Simulation summary

According to r2SCAN, GaSi3C3N (space group #38) has a volume of 10.5 Å³ per atom. At the r2SCAN level, Y4Rh3 (space group #220) shows a volumetric mass density of 7.01 g/cm³, an atomisation energy per atom of 5.43 eV per atom and a density of states at the Fermi level of 0.591 per eV per atom. According to r2SCAN+rVV10, Ba4SbTe2Br (space group #139) has a heat of formation of -1.96 eV per atom. At the r2SCAN+rVV10 level, CsRbBa3IrTa3O13 (space group #63) shows a compression modulus of 114 GPa. According to PBEsol, Ni5AuB4 (space group #12) has a volume of 9.0 Å³ per atom. At the r2SCAN level, the (10-11) facet of Ir2CuB (space group #194) shows an E_surf of 2.22 J/m2. At the HSE06 level, W8Se11S14 (space group P-3) shows a theoretical smallest valence-to-conduction band separation at the same k-point of 1.49 eV. According to r2SCAN+rVV10, neodymium oxide bromide (space group #129) has a compression modulus of 51 GPa. According to r2SCAN+rVV10, the (111) facet of SrPb2Bi (space group #123) has an E_surf of 0.53 J/m2. According to r2SCAN+U, Ca2Os2O7 (space group #227) has a maximum atomic magnetic moment μ_max of 1.33 μB, a volume magnetization μ0M of 0.00 T and a min(E_non-FM) − EFM of -154 meV per magnetic atom. According to r2SCAN, Hf13C8P3S3 (space group #156) has a volumetric mass density of 10.61 g/cm³, an atomisation energy per atom of 7.29 eV per atom and a density of states at the Fermi level of 0.281 per eV per atom. According to r2SCAN, Mn5RhIr4Pd (space group #129) has a heat of formation of -0.42 eV per atom. At the HSE06 level, Cu2BeSiTeSe3 (space group #7) shows a magnetic moment per atom of 0.00 μB/atom. According to r2SCAN, NiTh2N3 (space group Immm) has a shear modulus of 96 GPa and a Young's modulus E of 248 GPa. According to r2SCAN, TmCuZn2O4 (space group #164) (remark: 4f moments left out) has a magnetic moment per atom of 0.00 μB/atom. According to r2SCAN, the (151) facet of Mg2VB5 (space group #63) has an E_surf of 2.02 J/m2. According to r2SCAN+rVV10, NH4Mo5S10·2NH3 (space group #6) has a theoretical energy band gap of 0.00 eV. At the r2SCAN level, AcCo2Si2 (space group Pnma) shows a magnetic moment per atom of 0.00 μB/atom. At the HSE06 level, holmium digallide (space group #74) (remark: 4f levels left out) shows a theoretical energy band gap of 0.00 eV. At the r2SCAN level, NaGaTe2 (space group #122) shows a volumetric mass density of 4.27 g/cm³, an energy relative to competing phases of 5 meV/atom and an atomisation energy per atom of 2.83 eV per atom. At the HSE06 level, CaZnWO5 (space group #12) shows a theoretical smallest valence-to-conduction band separation at the same k-point of 4.59 eV and a theoretical band gap with SOC of 4.57 eV. According to HSEsol, Al31BiSb16As16 (space group #5) (no spin) has a theoretical energy band gap of 0.69 eV. According to r2SCAN+rVV10, Ac3BiSc2S6 (space group #36) has a theoretical energy band gap of 0.35 eV. At the r2SCANh level, Sr4Ce4O11(O2) (space group #6) shows a theoretical energy band gap of 3.62 eV.